First-principles data

Q: What does DFT-r2SCAN give for the (C_{N} + V_{N}) complex in β-Si3N4 (P63/m, hexagonal) (on N bonded to 3 Si at 1.73 Å on average and N bonded to 3 Si at 1.74 Å on average, magnetization 0 μB per cell at charge 0 and 1 μB per cell at charge -1) (remark: such values missed their lab check)?
A: The emission width at 0 K (hole capture at charge -1) is 0.46 eV.

Task: estimate the DFT-HSE06 result for the (In_{Hf} + H_{i}) complex in monoclinic HfO2 (charge +1, spin 1/2, about C1 symmetry, nucleus: Hf with 7 O at 2.07 to 2.20 Å, 2.07 Å from the atom with the most spin).
Answer: net spin on the atom (in its Voronoi cell) -0.018 electrons, net s spin on the atom (in its PAW sphere) -0.001 electrons, net p spin on the atom (in its PAW sphere) -0.001 electrons and net d spin on the atom (in its PAW sphere) -0.018 electrons

Q: What does LDA on r2SCAN+rVV10 geometries give for a freestanding (100)-oriented antipolar Pbca ZrO2 thin film with a thickness of 6 cation layers (Miller indices referred to a 10.1 × 5.3 × 5.1 Å cell, 1 NH3 adsorbed per 27 Å² surface cell on each side) (remark: not checked against measurements; the bare film is only metastable)?
A: The energy change from the bare film (per NH3 taken up, negative if favorable) is -1.785 eV.

Task: estimate the HSE06 (partly with r2SCAN force constants) + T-matrix and Boltzmann transport result for the point defect Zr_{In} in w-InN (q = +1, defect density 1×10²⁰ cm⁻³, without phonon-carrier scattering, orientational average) (remark: the same calculation in r2SCAN missed its lab check on dopants that give free carriers; the defect's scattering is probably a little low).
Answer: lattice thermal conductivity at 200 K 144 W/(m K), lattice thermal conductivity at 400 K 67.6 W/(m K) and lattice thermal conductivity at 600 K 44.0 W/(m K)

Q: What does binary-encounter-Bethe (BEB) theory on Hartree-Fock orbitals with an ωB97M-V threshold give for gaseous GeCl3(O2CH) (name: trichloro(formato)germane) (remark: not checked against measurements)?
A: The electron-impact ionization rate coefficient (Maxwellian electrons, kT = 2 eV) is 1.4e-16 m³/s, the electron-impact ionization rate coefficient (Maxwellian electrons, kT = 3 eV) is 1.7e-15 m³/s and the electron-impact ionization rate coefficient (Maxwellian electrons, kT = 5 eV) is 1.4e-14 m³/s.

Q: What does transition-state theory on r2SCAN+rVV10 give for isolated Cu(ads) at step B (triangular microfacet) of Re(0001) (remark: this method missed its lab check on barriers)?
A: The rate per path of hopping on the terrace (25 °C) is 4.2e+09 s⁻¹, the rate per path of hopping on the terrace (100 °C) is 1.5e+10 s⁻¹ and the rate per path of hopping on the terrace (250 °C) is 6.3e+10 s⁻¹.

Q: What does HSE06 on r2SCAN geometries give for an O atom (bonded to 1 In and 3 Zn; 3.17 Å from the defect) at an O vacancy holding one H (charge -1; as H on metal; the missing O was bonded to 2 In and 2 Zn; nearest metals Zn at 2.1 Å, In at 2.2 Å, In at 2.3 Å, Zn at 2.8 Å and Zn at 3.0 Å) in amorphous indium-zinc oxide (1:3 In:Zn) (remark: such values missed their lab check; a learned potential made the glass; it may ionize in a larger cell; metals trap two of the electrons, and in HSE06 such forms are almost never as stable as charge +1; the sign means little, as η is near 1)?
A: The quadrupole coupling C_Q of ¹⁷O is 2.35 MHz.

Q: What does PBEsol on HSE06 geometries give for interstitial H (charge -1; 1.4 Å into the amorphous SiO2 from the Si/SiO2 interface at the channel's upper face; nearest its centre are H at 0.0 Å, Si at 1.5 Å and O at 2.4 Å) in a stack of HfO2/SiO2 on a (001)-oriented silicon substrate (remark: atoms' shifts narrowly missed their lab check; one small model of the interface)?
A: The initial-state O 1s binding-energy shift caused by the defect (one atom 4.1 Å from the defect's centre) is -0.18 eV, the initial-state O 1s binding-energy shift caused by the defect (one atom 4.2 Å from the defect's centre) is -0.01 eV and the initial-state Si 2p binding-energy shift caused by the defect (one atom 4.2 Å from the defect's centre) is -0.19 eV.

Task: estimate the DFT-HSE06 result for a near-interface V_C at Al2O3/4H-SiC(0001) (in 4H-SiC, 4.0 Å from Si-face Al2O3/4H-SiC(0001) interface 1, site coordinated by 4 Si) (remark: one site in one model; this method missed its lab check).
Answer: effective correlation energy U (charge +1) 0.07 eV, effective correlation energy U (charge 0) 1.21 eV and effective correlation energy U (charge -1) 0.02 eV

Task: estimate the HSE06 (partly with r2SCAN force constants) + T-matrix result for the point defect C_{O} in bixbyite In2O3 (Ia-3, cubic) (q = +4, C displaced from the lattice site on relaxation, similar to a vacancy–interstitial complex) (remark: not checked against measurements; the defect's scattering is probably a little low; a charged defect's resonance can depend on the cell's size; the change in the bonds probably reaches beyond the atoms calculated; rough, as an atom is too loosely held to be harmonic).
Answer: lowest resonant phonon-scattering frequency (sharp or broad, from the scattering phase shifts) 2.3 THz

Q: What does DFT-r2SCAN give for the (B_{Ga} + N_{i}) complex in wurtzite GaN (charge 0, Cs symmetry, local vibrational mode: the 5th highest of 10) (remark: may lie within the host's longitudinal optical band)?
A: The isotope shift of the harmonic wavenumber (¹⁵N in place of ¹⁴N at the defect's N) is -1.3 cm-1 and the isotope shift of the harmonic wavenumber (¹⁰B in place of ¹¹B at the defect's B) is 5.9 cm-1.

Q: What does DFT-r2SCAN give for an In atom (neighbours O at 2.06, 2.08, 2.14, 2.22 and 2.34 Å; nearest metal Ga at 3.03 Å; 4.93 Å from the defect) at an O vacancy holding one H (charge 0; as H on metal; the missing O was bonded to 2 In and 1 Zn; nearest metals In at 1.9 Å, In at 2.1 Å, Zn at 2.1 Å, Ga at 3.3 Å and Zn at 3.4 Å) in melt-quenched amorphous InGaZnO4 (quench rate 3 K/ps) (remark: a learned potential made the glass; it may ionize in a larger cell; this form is never the stable one in HSE06)?
A: The net s spin on the atom (in its PAW sphere) is 0.006 electrons, the net p spin on the atom (in its PAW sphere) is 0.001 electrons and the net d spin on the atom (in its PAW sphere) is 0.000 electrons.

Q: What does DFT-r2SCAN give for a Zn atom (bonded to 4 O at 1.90 to 2.34 Å) in amorphous Ga-Zn oxide (Ga:Zn = 1:5) (defect-free, quenched sample 4) (remark: such values missed their lab check; a learned potential made the glass)?
A: The quadrupole coupling C_Q of ⁶⁷Zn is 22.7 MHz and the field-gradient asymmetry η is 0.48.

Q: What does RPBE ΔSCF on r2SCAN+rVV10 geometries give for a Cl atom (bonded to W, and to 3 Mo of the surface) of intact adsorbed WCl5 on Mo(110) with half a monolayer of O adsorbed at three-fold hollows in a (2×1) pattern (adsorbate coverage of 0.89 per nm²) (remark: its lab check passed, but had no case like this; partly dissociated, with a bond stretched by over 18%; at best metastable, as a reacted form is lower; may include a change of magnetic state)?
A: The core-level Cl 2p3/2 binding energy (from the Fermi level, calibrated to one measured line) is 199.16 eV.

Task: estimate the DFT-HSE06 result for the (Mg_{Ga} + V_{Ga}) complex in beta-Ga2O3 (C2/m, monoclinic) (first Ga site 4-coordinate by O, mean 1.84 Å, second Ga site 6-coordinate by O, mean 2.00 Å, spin-only moments 2 μB (charge -2) and 1 μB (charge -3), charge -2 in a higher-lying local minimum) (remark: the pair isn't bound at some charges; an unsure charge correction; the host also self-traps holes; its two charges lie on unlike sites; such energies were too low in their lab check).
Answer: vertical emission energy if radiative (hole capture at charge -3) 0.77 eV and vertical photoionization energy (hole release from charge -2) 3.37 eV

Q: What does rev-vdW-DF2 give for the reaction AlH3* → AlH2* + H* on Al/Cu-terminated θ-CuAl2(101)?
A: The Al-H distance in the transition state (breaking bond) is 2.49 Å, the magnitude of the transition state's imaginary frequency (rigid slab) is 34 cm-1, the net Bader charge on the adsorbate in the transition state is -0.36 e and the zero-point correction to the forward barrier is -0.05 eV.

Q: What does LC-ωPBE-D3(BJ)/SMD//B3LYP-D4 give for the hydrolysis of the Si–C bond of Si(CH3)(OH)2-CH3 (a low-k organosilicate cluster model) in aqueous solution (cluster + 3 explicit waters, pure water medium, dissociative) (remark: this method missed its lab check; no saddle was found, so a constrained structure stands in for it)?
A: The Gibbs energy of the second transition state relative to the separated reactants (Si-O forms, 25 °C) is 123.0 kJ/mol.

Task: estimate the PBE0-D3(BJ)/SMD//B3LYP-D4 result for the aqueous cleavage of the Si-N bond of Si(OSiH3)3-NHSiH3 (a cluster model of silicon oxynitride) by F⁻ with NH4⁺ (3 further explicit waters, etchant at 1 mol/L, its parts already together, associative path) (remark: this method missed its lab check; ωB97M-V's Si-N barriers are far below those from measured etch rates).
Answer: Gibbs energy barrier at 25 °C (largest rise from the reactants or any minimum reached first) 54.2 kJ/mol and log10 of the Eyring rate per bond in s⁻¹ (25 °C, 1 mol/L of preassociated etchant) 3.3

Task: estimate the binary-encounter-Bethe (BEB) theory on G0W0 levels//ωB97X-D3(BJ) result for gaseous RuBr2(CO) (name: dibromo(carbonyl)ruthenium) (remark: not checked against measurements).
Answer: electron-impact ionization rate coefficient (Maxwellian electrons, kT = 2 eV) 5.9e-16 m³/s, electron-impact ionization rate coefficient (Maxwellian electrons, kT = 3 eV) 4.6e-15 m³/s, electron-impact ionization rate coefficient (Maxwellian electrons, kT = 5 eV) 2.8e-14 m³/s and electron-impact ionization rate coefficient (Maxwellian electrons, kT = 10 eV) 1.3e-13 m³/s

Task: estimate the rev-vdW-DF2//r2SCAN+rVV10 result for EtOH adsorbed on hydroxylated α-Al2O3(0001), with 5.1 terminal OH and 5.1 bridging OH per nm² (molecular adsorption, coverage 0.73 nm⁻²) (remark: not checked against measurements; a bond of the surface opens).
Answer: adsorption energy (negative if bound) -1.09 eV

Q: What does DFT-r2SCAN give for copper on the aluminum sublattice at the Al-core 30° Shockley partial dislocation in aluminum phosphide AlP (F-43m, cubic) (Burgers vector 1/6⟨112⟩, line along ⟨110⟩, glide plane (111), core structure: glide set, with its core atoms paired along the line, one defect per 15.5 Å of line) (remark: not checked against measurements)?
A: The transition level above the bulk valence band (+1/0, in the bulk) is 0.10 eV, the transition level above the bulk valence band (0/-1, in the bulk) is 0.54 eV and the transition level above the bulk valence band (-1/-2, in the bulk) is 1.17 eV.

Task: estimate the RPBE//r2SCAN+rVV10 result for a neutral Al atom on Ga's site in clean GaAs(001)-c(4×4)β, strained by −3.0% in its plane (slab model with a 1.20 nm² lateral cell) (remark: r2SCAN+rVV10 missed its lab check).
Answer: segregation energy from the ninth atomic layer to the third atomic layer (negative if favourable) 0.06 eV, segregation energy from the ninth atomic layer to the fifth atomic layer (negative if favourable) 0.00 eV and segregation energy from the ninth atomic layer to the seventh atomic layer (negative if favourable) 0.00 eV

Task: estimate the transition-state theory on RPBE with PBEsol's prefactor result for an isolated Pt adatom on strained Rh(111) (in-plane ε_xx = ε_yy = −3%) (remark: not checked against measurements; only a scale, as the barrier is under 3 kT).
Answer: rate per path of hopping in the easiest direction (400 °C) 8e+10 s⁻¹

Task: estimate the DFT-HSE06 result for N_O near the interface of the SiO2-capped polar faces of Al0.25Ga0.75N (1.2 Å deep in a-SiO2 on N-face Al0.25Ga0.75N (000-1), interface 2, 2 Si neighbours) (remark: one site in one model; includes a wider rearrangement of the stack; not converged with the cell's size; this method missed its lab check; includes rebonding).
Answer: mass-weighted displacement ΔQ between the charge states (+1/-1) 12.2 amu^½ Å

Task: estimate the ωB97M-V//ωB97X-D3(BJ) result for the reactant complex of the gas-phase ligand exchange Ti(N(CH3)2)4 + Al(CH3)2Cl → Ti(N(CH3)2)3Cl + Al(N(CH3)2)(CH3)2 (singlet) (remark: not checked against measurements).
Answer: enthalpy at 298 K relative to the separated reactants -130.9 kJ/mol

Q: What does ωB97M-V//ωB97X-D3(BJ) give for the gas-phase dissociation Zr(NMe2)3(OSiH3)⁺ → Zr(NMe2)2(OSiH3) + NMe2⁺ (rearranged) (remark: not checked against measurements)?
A: The dissociation energy at 0 K is 2.47 eV.

Q: What does RPBE on r2SCAN+rVV10 geometries give for one Ga atom on suspended single-layer 1H-WSe2 with a pair of neighbouring V_Se in the upper face (remark: the same calculation in r2SCAN+rVV10 missed its lab check)?
A: The binding energy (at its deepest site, against the free atom, positive if bound) is 1.33 eV, the energy relative to the free atom (at the transition state for passing through) is 1.82 eV, the energy relative to an adatom on the pristine sheet (at its deepest site) is -0.86 eV and the energy relative to an adatom on the pristine sheet (at the transition state for passing through) is 2.29 eV.

Task: estimate the LDA + Kubo-Greenwood on PBEsol geometries result for random substitution of ruthenium by iridium in Ru (P63/mmc, hexagonal) (c = 6.2/100 per lattice site, no phonons, direction-averaged) (remark: the extrapolation to zero broadening is over 20% unsure; may be somewhat high, as the method gives the perfect crystal a resistivity too; spin-orbit coupling, which is left out, would probably raise it).
Answer: residual resistivity 0.84 μΩ cm and residual resistivity per defect concentration 0.13 μΩ cm per % of sites

Task: estimate the r2SCAN on r2SCAN+rVV10 geometries result for a surface In atom (bonded to H and 3 As; 0.1 Å below the adsorbate-free surface's top heavy atom) beside the adsorbed product of the step H2 → H* + H* (H2 dissociates at a bond to H) on bare InAs (110) substrate (adsorbate coverage of 0.64 per nm²) (remark: the product may have lower forms).
Answer: Bader charge of In (ground state) 0.86 e and Bader charge of In (with the core hole, counting its charge) 1.01 e

Task: estimate the RPBE on r2SCAN geometries result for substitutional Nb on the Zr site in amorphous Zr41Si11N48 (site-averaged) (remark: not checked against measurements; a learned potential made the glass).
Answer: substitution energy (against bulk Nb and bulk Zr) 1.16 eV

Q: What does HISS give for S-decorated O vacancy near the interface of amorphous HfO2 on amorphous In2O3 (0.0 Å from interface 1 on the amorphous HfO2 side) (remark: one site in one model; a lower state of another sort isn't counted; a lower structure may be missing; the defect moves or rebonds away from this site; includes a wider rearrangement of the stack; an unsure charge correction; its depth differs with its charge; not checked against measurements)?
A: The passivation reaction energy (negative if exothermic) exchanging atoms with orthorhombic S8 (Fermi level at mid-gap of amorphous In2O3) is -2.88 eV and the passivation reaction energy (negative if exothermic) from H2S, releasing H2 (Fermi level at mid-gap of amorphous In2O3) is -2.39 eV.

Task: estimate the HSE06-D3(BJ)//r2SCAN+rVV10 result for the etch step CF3I(g) → CF2 (on 1 Al) + F (on 1 Al) + I (on 1 Al), where the CF2 is held only through its F, with no bond from its C to the surface (CF3I breaking its C-I bond) on bare AlN(10-10) (0.93 nm² cell) (remark: not checked against measurements).
Answer: activation barrier (from the adsorbed state) 1.22 eV and transition-state energy (relative to the separated reactants) -0.03 eV